First-principles data

GGA-PBEsol predicts that a neutral selenium vacancy (next to 2 Sn and 1 Zr) in orthorhombic SnZrSe4 (Imma) (24-atom cell) has a density of states within about 0.4 eV of the Fermi level of 0.248 states/eV per atom.
HSE06@PBE predicts that the (010) monoclinic ZrHfO4 surface (P21/m) (7.1 Å film) has an electron affinity of 1.62 eV.
GGA-PBE predicts that orthorhombic Ta6CN5 (Amm2) has a lowest optical phonon at the zone centre (negative if imaginary) of 135.9 cm⁻¹.
GGA-PBE predicts that V substituting for Ta in TaNb3 (Fm-3m) (1 in 8) has a lattice constant a of 6.604 Å, a mean distance from the doped site to its 8 nearest neighbours of 2.812 Å and a change in volume per atom of -0.755 %.
PBEsol+D3(BJ) gives the (010) surface of sinoite (Si2N2O) (11.0 Å film) an electron affinity of 3.48 eV.
PET-OMat-S (machine-learned potential) gives rhombohedral CoCdO2 (R-3m) an elastic constant C44 of 48.90 GPa.
GGA-PBEsol gives the (11-20) rhombohedral ZrHfC2 surface (R-3m) (9.8 Å film) a mean distance to the nearest neighbour of 2.220 Å, a distance between the film's outermost nuclei of 8.027 Å and a shortest distance between two atoms of 2.165 Å.
PBE0@PBE predicts that neutral antisite magnesium on the zinc sublattice in trigonal ZnMgO2 (P3m1) (36-atom cell) has a calculated widest gap near the Fermi level of 4.393 eV and a calculated gap between filled and empty levels of 4.393 eV. As measured, Mg0.5Zn0.5O (alloy) has a band gap of 4.5 eV (film).
GGA-PBE gives rhombohedral Ru2BiTiO6 (R3) a density of states within about 0.4 eV of the Fermi level of 0.468 states/eV per atom.
GGA-PBE gives Cd substituting for Al (site 2 of 3) in Al2O3 (R-3) (1 in 16) a net spin moment of the cell of 0.999 μB and a largest spin moment on one atom of 0.103 μB.
r2SCAN meta-GGA gives a neutral titanium vacancy in orthorhombic Al4WTi (Amm2) (36-atom cell, from the pure elements) (remark: doubtful: it includes the strain energy of another functional's geometry) a formation energy of 2.10 eV.
HSE06@PBE predicts that the (010) surface of GeSnO4 (Cmmm) (6.6 Å film) has an ionization potential of 9.07 eV.
GGA-PBE gives monoclinic AlIn2N2As (Pm) a density of states within about 0.4 eV of the Fermi level of 0.114 states/eV per atom.
GGA-PBE predicts that the (100) tetragonal BiAgOTe surface (P4/nmm) (4.1 Å film) has a calculated smallest direct gap of 0.860 eV.
GGA-PBE gives vanadium-site titanium in orthorhombic VMnO4 (Cmmm) (25% Ti) (remark: doubtful) a density of states within about 0.4 eV of the Fermi level of 0.312 states/eV per atom and a spin polarisation near the Fermi level of 11.43 %.
vdW-DF-cx gives the (010) orthorhombic NiPtCo surface (Imm2) (3.6 Å film) a density of states within about 0.2 eV of the Fermi level of 1.652 states/eV per atom, a spin polarisation near the Fermi level of -77.74 % and a largest spin moment on one atom of 1.967 μB.
GGA-PBEsol gives Si8Ge3C5 (I-4m2) a density of states within about 0.4 eV of the Fermi level of 0.168 states/eV per atom.
PBE+D3(BJ) predicts that an ultrathin sheet of GeC has an electron affinity of 2.74 eV.
GGA-PBE gives the (100) Th2S3-type Ti2O3 surface (7.9 Å film) a mean distance to the nearest neighbour of 1.962 Å, a distance between the film's outermost nuclei of 7.993 Å and a shortest distance between two atoms of 1.836 Å.
GGA-PBE predicts that carbon-site chlorine in rhombohedral NbVCN (R3m) (1 in 7) has a density of states within about 0.4 eV of the Fermi level of 0.585 states/eV per atom.
DFT-LDA predicts that neutral hydrogen at an interstitial site in B3 AlP (54-atom cell, P-rich) (remark: doubtful: it includes the strain energy of another functional's geometry) has a formation energy of 1.51 eV.
GGA-PBEsol gives the (100) tetragonal ZrO2 surface (P42/nmc) (10.8 Å film) (remark: doubtful: the cells may differ in a second way, such as a distortion that only some of them made, so their differences needn't come from the stated change) an electron affinity of 2.36 eV. In the lab, ZrO2 (phase not stated) shows an electron affinity of 2.5 eV.
GGA-PBEsol gives the (11-20) surface of InGaN2 (R-3m) (7.8 Å film) a surface energy of 1.68 J/m².
r2SCAN meta-GGA predicts that the (110) surface of FeCo2Pt (Pmmm) (6.3 Å film) has a net magnetic moment of 1.79 μB per atom.